Measurements on Pd7Se4 (P21212) find a density of 9.39 g/cm³ (annealed at 405 C).
Task: estimate the r2SCAN result for Pd7Se4 in P21212.
Answer: density 9.11 g/cm^3, formation energy ΔE_cp relative to the most competing phases -6 meV atom⁻¹, cohesive energy (E_coh) 3.83 eV/atom and Fermi-level density of states 0.44 per eV per atom

Q: What does r2SCAN+D4 give for monoclinic TaSe3 in P2_1/m?
A: The density is 7.85 g/cm^3, the formation energy ΔE_cp relative to the most competing phases is -43 meV atom⁻¹ and the Fermi-level density of states is 0.15 per eV per atom.

Task: estimate the r2SCAN+rVV10 result for orthorhombic Hg3Cu2S4 in Pbcn.
Answer: density 7.25 g/cm^3, formation energy ΔE_cp relative to the most competing phases 135 meV atom⁻¹ and cohesive energy (E_coh) 2.64 eV/atom

Task: estimate the r2SCAN+rVV10 result for orthorhombic Mo7MnS16 in Amm2.
Answer: density 4.78 g/cm^3, formation energy ΔE_cp relative to the most competing phases 66 meV atom⁻¹ and cohesive energy (E_coh) 4.85 eV/atom

Task: estimate the r2SCAN+U result for rhombohedral MgNi7Sn8B16O48 in R-3.
Answer: density 5.09 g/cm^3 and formation energy ΔE_cp relative to the most competing phases 0 meV atom⁻¹

Measurements on CuSr2F6 (P-4b2) find a density of 4.36 g/cm³ (X-ray density, X-ray powder diffraction).
Task: estimate the r2SCAN+U+rVV10 result for orthorhombic CuSr2F6 in Cmce.
Answer: density 4.44 g/cm^3 and formation energy ΔE_cp relative to the most competing phases 3 meV atom⁻¹

Q: What does r2SCAN give for Fe5AlSi4 in P4/mmm?
A: The density is 6.71 g/cm^3, the formation energy ΔE_cp relative to the most competing phases is 18 meV atom⁻¹, the cohesive energy (E_coh) is 4.84 eV/atom and the Fermi-level density of states is 0.19 per eV per atom.

Task: estimate the r2SCAN result for trigonal NiTi36 in P-3m1 (no spin).
Answer: density 4.64 g/cm^3, cohesive energy (E_coh) 4.63 eV/atom and Fermi-level density of states 1.128 per eV per atom

Task: estimate the r2SCAN+rVV10 result for hexagonal In2CaP2 in P6_3/mmc.
Answer: density 4.49 g/cm^3, formation energy ΔE_cp relative to the most competing phases -68 meV atom⁻¹ and cohesive energy (E_coh) 3.69 eV/atom

Q: What does r2SCAN give for monoclinic Nb2As4O15 in P2_1?
A: The density is 3.71 g/cm^3, the formation energy ΔE_cp relative to the most competing phases is 70 meV atom⁻¹ and the cohesive energy (E_coh) is 4.93 eV/atom.

Task: estimate the r2SCAN+rVV10 result for tetragonal Zn2Cu4Y in I4/mmm.
Answer: density 7.89 g/cm^3, formation energy ΔE_cp relative to the most competing phases 19 meV atom⁻¹, cohesive energy (E_coh) 3.69 eV/atom and Fermi-level density of states 0.46 per eV per atom

Task: estimate the r2SCAN+U result for ZnNiO2 in R-3m.
Answer: density 6.86 g/cm^3 and formation energy ΔE_cp relative to the most competing phases 61 meV atom⁻¹

Q: What does r2SCAN+rVV10 give for rhombohedral Nb3TiO6 in R-3?
A: The density is 5.41 g/cm^3, the formation energy ΔE_cp relative to the most competing phases is -46 meV atom⁻¹ and the cohesive energy (E_coh) is 7.05 eV/atom.

Q: What does r2SCAN+rVV10 give for monoclinic Bi2Ir in P2_1/c?
A: The density is 13.68 g/cm^3, the formation energy ΔE_cp relative to the most competing phases is -14 meV atom⁻¹, the cohesive energy (E_coh) is 4.29 eV/atom and the Fermi-level density of states is 0.07 per eV per atom.

Experimentally, BaSi2 (orthorhombic BaSi2 type, Pnma) has a density of 3.54 g/cm³.
Task: estimate the r2SCAN result for BaSi2 in P4332.
Answer: density 4.20 g/cm^3, formation energy ΔE_cp relative to the most competing phases 21 meV atom⁻¹ and cohesive energy (E_coh) 4.23 eV/atom

Q: What does r2SCAN+U give for rhombohedral V4Cu3CaO12 in R-3?
A: The density is 5.37 g/cm^3, the formation energy ΔE_cp relative to the most competing phases is 17 meV atom⁻¹ and the Fermi-level density of states is 0.06 per eV per atom.